LAK on r²SCAN geometries predicts that an O atom (bonded to 3 In and 1 Zn at 2.03 to 2.23 Å) in amorphous In-Ga-Zn oxide (In:Ga:Zn = 10:1:1) (defect-free, quenched sample 5) (remark: such values missed their lab check; a learned potential made the glass; the sign means little, as η is near 1) has a C_Q(¹⁷O) of 2.51 MHz.
r²SCAN ΔSCF on r²SCAN+rVV10 geometries predicts that an N atom (bonded to 2 C and Zr) of intact adsorbed ZrCp(NMe2)3 on bare Ge(100) slab with p(2×2) dimer buckling (areal coverage of 0.78 per square nanometer) (remark: not checked against measurements; less sure, as electrons probably drifted into a level that the hole pulls down) has a ΔEB N 1s relative to ZrCp(NMe2)3 in the gas phase, N with 2 C and Zr neighbours, averaged over 3 atoms of 1.26 eV and a final-state (screening) part of the N 1s shift (relative to N bonded to 2 C and Zr in gaseous ZrCp(NMe2)3, a mean over 3 such atoms) of -1.58 eV.
r²SCAN predicts that a free-standing 3.94 nm thick (0001) film of Ti (P63/mmc) (17 atomic layers) (remark: this method missed its lab check on elements' work functions; magnetic here, unlike the bulk, perhaps spuriously) has a WF of 3.89 eV.
optB86b-vdW on r²SCAN geometries gives Ir diffusion by exchange with a vacancy in NV2 (No. 162) (occupying the V lattice site, associated with a missing V atom) (remark: not checked against measurements; activation energies built on it missed their lab check) an Em in the (001) plane of 2.65 eV, an upper bound on the migration barrier for three-dimensional diffusion of 3.38 eV and an energy of the highest solute–vacancy exchange transition state above the lowest-energy solute–vacancy pair of 2.08 eV.
ωB97X-D3(BJ) gives the exchange reaction Rh(CH3)F5(g) + Al(CH3)3(g) → Rh(CH3)2F4(g) + Al(CH3)2F(g) (remark: a species has a lower, rearranged form; a species is a high-lying quartet, not what would really form) a transition-state entropy at 298 K and 1 bar (relative to the separated reactants, quartet path, step 2 of 2) of -165.6 J/(mol K) and a zero-point contribution to the transition-state enthalpy (relative to the separated reactants, quartet path, step 2 of 2) of 1.3 kJ/mol.
r²SCAN predicts that (100) cleavage of BeTe (No. 216) (split across an interplanar gap of 1.42 Å, exposing beryllium on one face and tellurium on the opposite face) (remark: may depend on the slab's thickness) has a maximum atomic moment m_max in the large-separation limit of rigid cleavage of 0.26 μ_B.
r²SCAN predicts that interstitial H in amorphous In-Hf oxide (In:Hf = 5:1) (charge -1, with H bonded to In at 1.83 Å, In at 1.86 Å, Hf at 2.28 Å, and 2.39 Å from the nearest O) (remark: a learned potential made the glass; this method's wavenumbers just missed their lab check) has a highest H vibrational frequency in the harmonic approximation of 1771 1/cm and a net charge on H by Bader partitioning of -0.49 e.
rev-vdW-DF2 gives the reaction Rh(Cp)* + O* → Rh* + cyclo[CH(O)CHCHCHCH]* on Rh(100) (remark: this method missed its lab check) an activation energy Ea (reference: reactants adsorbed separately) of 1.82 eV.